First-principles data

* silanol-terminated SiO<sub>2</sub> (α-cristobalite, (101) face) with 4.9 single ≡Si–OH sites per nm², C atom (in C6H15HfN2; bonded to H, N, C and Hf) of the adsorbed product of the step O-Hf(NEtMe)3* → O-Hf(NEtMe)(NMeCHMe)* + HNEtMe (earlier: Hf(NEtMe)4 binds at O-H and loses NEtMe as HNEtMe), coverage = 0.61/nm2: PBEsol ΔSCF on r2SCAN+rVV10 geometries (remark: its lab check passed, but had no case like this; the product may have lower forms) E<sub>B</sub>(C 1s) (adsorbate-free surface E<sub>vac</sub> = 0, calibrated to one experimental line) 289.01 eV
* the gas-phase reaction PH2(OiPr) → PH + iPrOH: r2SCAN-D4//PBE0-D3(BJ) (remark: not checked against measurements) ΔH(298 K) of reaction 210.2 kJ/mol
* underdense amorphous InGaZnO<sub>4</sub> of density 4.75 g/cm³, nearest metal to an H on metal at an O vacancy holding one H (charge +1): r2SCAN ΔSCF (remark: not checked against measurements; a learned potential made the glass; without the cell's charged background, about 0.2 eV higher per unit of positive charge) ΔE<sub>B</sub>(Zn 2p) relative to the Zn average in the defect-free film (mean of 4 sites where the atom is Zn) 0.30 eV, ΔE<sub>B</sub>(Zn 2p) relative to the Zn average in the defect-free film (minimum of 4 Zn sites) -0.02 eV, Zn 2p chemical shift with respect to the average Zn 2p binding energy in the defect-free film, highest of 4 sites where that atom is zinc 0.60 eV
* In-Ga-Zn oxide (amorphous, 1:3:6 metal atomic ratio), Ga atom (bonded to 4 O; 3.63 Å from the defect) at an O vacancy holding two H (charge +2; as one H on metal and a hydroxyl; the missing O was bonded to 1 Ga and 3 Zn; nearest metals Ga at 1.8 Å, Zn at 2.1 Å, Zn at 2.3 Å, Zn at 2.8 Å and Zn at 3.3 Å): HSE06 on r2SCAN geometries (remark: such values missed their lab check; a learned potential made the glass; the structure isn't a minimum in HSE06) gallium-71 quadrupolar coupling C_Q 17.3 MHz
* one Y atom on free-standing pristine monolayer h-BN: HSE06+rVV10 on r2SCAN+rVV10 geometries (remark: the same calculation in r2SCAN+rVV10 missed its lab check) adsorption energy at the most stable site, relative to the isolated atom (positive = bound) 0.53 eV, energy at the penetration transition state, referenced to the free atom 5.84 eV
* reactant complex of the gas-phase oxidative addition Ru(dmbd)(CO)2 + Si2H6 → Ru(SiH3)2(dmbd)(CO)2, singlet; dmbd: 2,3-dimethylbutadiene: ωB97X-D3(BJ) Si···Si separation for the bond broken by the reaction 2.34 angstrom, MBO of the breaking Si–Si bond 0.93, Ru-Si distance, shorter of the reaction's new bonds 2.43 angstrom, Mayer bond order of the shorter Ru-Si bond formed in the reaction 0.68, Ru-Si distance, longer of the reaction's new bonds 3.98 angstrom, Mayer bond order (MBO) of the longer Ru–Si bond made in the reaction 0.00
* reaction cymene* → cyclo[C(CH(CH3)2)CHCHC(CH2)CHCH]* + H* on Ru(0001), cymene: p-cymene: harmonic transition-state theory on RPBE//rev-vdW-DF2 log10 of the rate constant of the forward reaction in s⁻¹ at 200 °C 11.7, log10 of the rate constant of the forward reaction in s⁻¹ at 300 °C 12.0, log10 of the rate constant of the forward reaction in s⁻¹ at 400 °C 12.2, log₁₀(k_−1/s⁻¹), reverse step, per site with θ = 1 for each reacting adsorbate, T = 300 °C 6.9, log10 of the reactive sticking coefficient at 300 °C -6.2
* ion-pair production in the gas phase (e + CHCl<sub>2</sub>Br → CCl<sub>2</sub>Br⁺ + H⁻ + e): B2GP-PLYP-D3(BJ)//ωB97X-D3(BJ) (remark: not checked against measurements) E<sub>th</sub> (thermochemical, 0 K) 11.26 eV
* TiO<sub>2</sub> in the rutile structure with B on 2 of the Ti sites and 1 O site left vacant in 16 formula units, lowest-energy configuration found, relaxed to zero stress, space group P1, parent rutile axes with a ≤ b: r2SCAN+rVV10 (remark: this method missed its lab check; the cell is polar, so this may be a frozen ferroelectric's response; undoped rutile TiO2 comes out much too soft) ω<sub>soft</sub> (E ∥ a) 86 cm⁻¹, b-axis soft-mode frequency 86 cm⁻¹, frequency of the c-polarised soft phonon 137 cm⁻¹, Δε<sub>soft</sub>/ε<sub>ion</sub> along a 0.13, fraction of the b-axis ionic permittivity due to the soft mode 0.22, c-axis soft-mode contribution normalized to the c-axis ionic dielectric constant 0.27
* monoclinic hafnium oxide, Cu interstitial, charge +2, spin 1/2, about Ci symmetry, nucleus: Cu with 4 O at 1.90 to 1.91 Å and 2 Hf at 2.55 Å, part of the defect and with the most spin: DFT-HSE06 net spin within the atom's Voronoi cell 0.639 electrons, N<sub>p</sub>↑ − N<sub>p</sub>↓ in the atom's PAW sphere -0.006 electrons, integrated d spin density inside the atomic PAW sphere 0.660 electrons
* hexagonal CuYSi [#194], r²SCAN geometry: HSE06 + Boltzmann transport with a constant mean free path (remark: not checked against measurements) transverse orbital magnetoresistance ratio averaged over three axes for field times mean free path of 100 T nm 1.8 %, transverse orbital magnetoresistance ratio averaged over three axes for field times mean free path of 1000 T nm 69 %, ordinary (orbital) longitudinal magnetoresistance averaged over three axes at a field–mean-free-path product of 100 T nm 0.31 %, ordinary (orbital) longitudinal magnetoresistance averaged over three axes at a field–mean-free-path product of 1000 T nm 6.3 %
* Si(100)(2×1) with two H atoms per dimer (one on each Si), etch step (*Si)2(*SiH)SnF + HF(g) + H2O(g) → (*Si)2SnF2 + *SiH2 + H2O(g) (HF breaking the Sn-Si dimer bond, with H2O as the proton's relay; Sn in place of the reacting Si atom), periodic slab with a lateral area of 1.18 nm²: transition-state theory on HSE06-D3(BJ)//r2SCAN+rVV10 with a ωB97M-V cluster correction (remark: r2SCAN+rVV10 missed its lab check on barriers) log base 10 of the per-second reaction rate constant of the adsorbed species at 25 °C -12.3, log base 10 of the per-second reaction rate constant of the adsorbed species at 250 °C -1.8, log base 10 of the per-second reaction rate constant of the adsorbed species at 600 °C 3.7